We ran HSE06 hybrid DFT on K₂ScInO₄ [#187] (-1% biaxial strain parallel to (0001)) and found that its calculated VBM–CBM gap is 4.12 eV.
When La₂Pt₄InSn₃ [#115] is calculated with MS2, the volume per atom is 22.2 Å³ per atom.
When Ti₂Ru₂CoCuAl₂ [#115] (P4̄m2 atomic arrangement with 100% mixed pairs) is calculated with HSE06 hybrid DFT, the calculated VBM–CBM gap is 0.00 eV.
We ran rev-vdW-DF2 on Ti₂RhNiAg₂Al₂ [#22] and found that its DOS within ~0.4 eV of E_F is 0.724 states/eV per atom.
We ran GGA-PBEsol on PdAuSn₄ [#123] and found that its volume per atom is 23.5 Å³ per atom.
When PbCd₂Se₂Te [#156] is calculated with DFT-LDA, the DOS within ~0.2 eV of E_F is 0.102 states/eV per atom.
When Fe₃Al₂ [#43] (-2.4% biaxial strain parallel to (010)) is calculated with r2SCAN meta-GGA, the spin polarisation of the electronic states near the Fermi level is -38.50 % and the largest local spin magnetic moment μ_spin is 2.411 μB.
We ran GGA-PBEsol on Ti₆NiS₂ [#189] and found that its ΔE_f is -0.89 eV per atom.
Experiment gives ZrN (Fm-3m) a bulk modulus of 248 GPa. When ZrN [P-62m] is calculated with MACE-MPA-0 (machine-learned potential), the bulk modulus is 207 GPa.
We ran AM05 on Rb₂SI₄ [#139] (using the Rb₂SBr₄ cell parameters) and found that its electron band mass is 0.34 m_e.
When MoPt3 [P63/mmc] (on the lattice of MoNi3) is calculated with HSE06 hybrid DFT, the calculated VBM–CBM gap is 0.00 eV.
We ran GGA-PBEsol on GaIn3AlN5 [Imm2] and found that its electron band mass is 0.06 m_e.